Simulation summary

At the r2SCAN+rVV10 level, a free-standing HfO2 slab (parent phase: monoclinic P21/c, orientation: (100), cation layers: 6) (ε_xx = ε_yy = -1.5%, clean slab) (remark: not checked against measurements) shows a γ_surf (mean of both faces, relative to the equally strained crystal) of 2.26 J m⁻², a ΔE vs. unstrained bulk m-phase (P21/c) of 640.4 meV per cation, an energy of the equally strained parent crystal relative to the unstrained bulk monoclinic (P21/c) phase of 20.4 meV per cation and an abs(E_vac(top face) − E_vac(bottom face)) of 0.00 eV. According to one-shot HSE06 on r2SCAN+rVV10 orbitals and geometries, a free-standing Hf0.5Zr0.5O2 slab (parent phase: monoclinic P21/c, orientation: (-101), cation layers: 8) (Hf and Zr planes interleaved one by one, top and bottom faces each gaining 1 O as peroxide per 35 Å² cell) (remark: not checked against measurements) has a γ_surf (mean of both faces, relative to the crystal and free O2 at 0 K) of 1.49 J m⁻², an energy with respect to the bulk monoclinic (P21/c) phase and isolated O2 at 0 K of 406.9 meV per cation, a ΔE_rxn for bare film + O2 → surface peroxide, per O added (negative if exothermic) of 0.163 eV and a change in ionization potential relative to the bare film (from the bulk VBM, averaged over both surfaces) of 0.99 eV. According to r2SCAN on r2SCAN+rVV10 geometries, an isolated slab with 8 metal-atom layers built from bulk ferroelectric Pca21 ZrO2 in the (100) orientation (polar axis: c, adsorbed H2O: 2 per face, cell area: 26 Å²) (remark: the same calculation in r2SCAN+rVV10 missed its lab check) has a γ_surf (mean of both faces, relative to the crystal and free H2O at 0 K) of -0.13 J m⁻² and an E_ads per H2O on the clean slab (negative if exothermic) of -1.321 eV.